DFT results

With r2SCAN+D3(BJ), we obtain for ZnHgS2 (P-4m2) (remark: doubtful: it includes the strain energy of another functional's geometry) a mixing enthalpy with respect to F-43m HgS and F-43m ZnS of 18.03 meV per atom.
Calculations on a neutral N vacancy (site 5 of 8) in GeSi5N8 (Pm) (28-atom cell) with HSE03 yield a calculated HOMO-LUMO gap of 0.000 eV.
With DFT-PBEsol, we obtain for a Sn substitutional on B (Sn_B) (3-fold site) in alpha-BiB3O6 (1 in every 12 substituted) a net μ_spin per cell of 1 μB and a highest spin magnetic moment among all atomic sites of 0.094 μB.
With DFT-PBEsol, we obtain for an Al substitutional on B (Al_B) in hexagonal ReB2 (1 in every 16 substituted) a DOS near EF (about ±0.4 eV) of 0.227 states/eV per atom.
Calculations on an isolated sheet of Hf2SnS5O with DFT-PBE (remark: doubtful: it includes the strain energy of another functional's geometry) yield a mixing enthalpy ΔH_mix with respect to Hf2SnS6 and Hf2SnO6 in the same 2D structure of 39.45 meV per atom.
With DFT-PBE, we obtain for a Nb substitutional on Zr (Nb_Zr) (site 1 of 2) in Zr2TiSiO8 (No. 119) (1 in every 6 substituted) (remark: doubtful) a net μ_spin per cell of 0.999 μB.
Calculations on the (100) surface of CdZn4Te5 (I-4m2) (8.9 Å film) with DFT-HSE06 yield a calculated direct gap Eg,dir of 2.402 eV.
Calculations on a neutral C interstitial defect (C_i) in fluorite-type PtAl2 (No. 225) (24-atom cell, Pt-rich growth conditions) with DFT-PBEsol yield a formation energy E_f of 2.9 eV.
Calculations on the tantalum tungsten oxide TaWO4 (No. 65) with DFT-PBE (remark: doubtful) yield a DOS near EF (about ±0.2 eV) of 0.428 states/eV per atom.
With DFT (LDA), we obtain for a Li substitutional on Cu (Li_Cu) in a sheet of CuC2N2S2 (1 in every 5 substituted) a work function φ of 6.0 eV.
Calculations on the (11-20) surface of Sr2N (R-3m) (9.5 Å film) with DFT-PBE yield a work function φ of 2.2 eV.
With DFT-PBEsol, we obtain for the (110) surface of MnNiAl2 (P4/mmm) (9.9 Å film) a DOS near EF (about ±0.2 eV) of 0.575 states/eV per atom, a DOS spin polarization near EF of -23.79 % and a highest spin magnetic moment among all atomic sites of 2.941 μB.
Calculations on FeCoNi2 intermetallic (No. 8) with LAK yield a V/N of 12 Å³/atom.
With DFT-r2SCAN, we obtain for a (100) slab of ruthenium silicide Ru2Si (No. 62) (7.9 Å thick film) a nearest-neighbor distance averaged over all atoms of 2.438 Å, a film thickness (nucleus to nucleus) of 6.942 Å and a minimum distance between any two atoms of 2.353 Å.
Calculations on an isolated sheet of 4H-SnS2 (2-layer-thick film) with r2SCAN+D3(BJ) yield an E_vac − E_VBM of 7.0 eV. In the lab, SnS2 (P-3m1) shows an ionisation energy of 6.54 eV.
Calculations on an isolated sheet of Bi2Sb2Se3Te3 (No. 6) (2-layer-thick film) with r2SCAN+D4 (remark: doubtful) yield an electron affinity (EA) of 4.9 eV.
Calculations on In5AlAs4P2 (Pmm2) with WC (remark: doubtful: it includes the strain energy of another functional's geometry) yield a mixing enthalpy with respect to Pmm2 In5AlP6 and Pmm2 In5AlAs6 of 4.711 meV per atom.
With DFT-r2SCAN, we obtain for the aluminum niobium oxide AlNbO4 (No. 30) (remark: doubtful) a me* of 3.26 mₑ.
With HSE06@PBE, we obtain for a (100) slab of cadmium mercury sulfide CdHgS2 (No. 29) (10.8 Å thick film) a calculated E_gap of 1.9 eV.
With DFT (LDA), we obtain for a neutral Hg antisite on the Cd site (Hg_Cd) in CdHgSeTe (No. 156) (supercell of 36 atoms) an average nearest-neighbor outward relaxation at the defect site of 0.013 Å and a maximum host-atom displacement Δr_max of 0.022 Å.
With DFT-PBE, we obtain for the (100) surface of MoGeSi (I4mm) (4.9 Å film) a work function φ of 4.8 eV.
Calculations on high-temperature BaGeO3 (001) (6.4 Å thick film) with DFT-r2SCAN yield a surface energy of 0.4 J/m².
Calculations on Cu3NbSe2S2 (No. 35) with DFT-HSE06 (remark: doubtful: it includes the strain energy of another functional's geometry) yield a mixing enthalpy with respect to P-43m Cu3NbS4 and P-43m Cu3NbSe4 of -2.437 meV per atom.
Calculations on a sheet of Sn3S2Se4 (Cm) (2 layers) with r2SCAN+D3(BJ) yield a calculated direct gap Eg,dir of 0.986 eV.
With PET-OMat-S (machine-learned potential), we obtain for a neutral B interstitial defect (B_i) in nickel thallium aluminum nitride Ni6TlAlN2 (No. 123) (40-atom cell, μi = μi(pure element)) a formation energy E_f of 1.1 eV.
Calculations on Hf2Zr2TaNbN6 (Amm2) with DFT-r2SCAN yield a calculated E_gap of 0.0 eV.
With HSE06@PBE, we obtain for orthorhombic perovskite MgGeO3 (001) (7.4 Å thick film) an electron affinity (EA) of 4.5 eV.
Calculations on a Sn substitutional on In (Sn_In) (site 3 of 3) in indium gallium oxide In3GaO6 (No. 146) (1 in every 12 substituted) with DFT-PBE yield a substitutional energy of 0.4 eV.
With DFT-PBEsol, we obtain for a (100) slab of tungsten rhenium cobalt phosphide WReCo2P2 (No. 31) (5.7 Å thick film) a work function φ of 5.0 eV.
With DFT-PBEsol, we obtain for a (010) slab of baddeleyite (ZrO2) (10.5 Å thick film) an E_vac − E_VBM of 3.7 eV.
Calculations on the (010) surface of Cu3AlIn2O6 (C2/m) (9.5 Å film) with DFT-PBE yield a calculated E_gap of 0.4 eV.
Calculations on TaNbAsP (No. 44) with optB88-vdW yield a DOS near EF (about ±0.2 eV) of 0.164 states/eV per atom.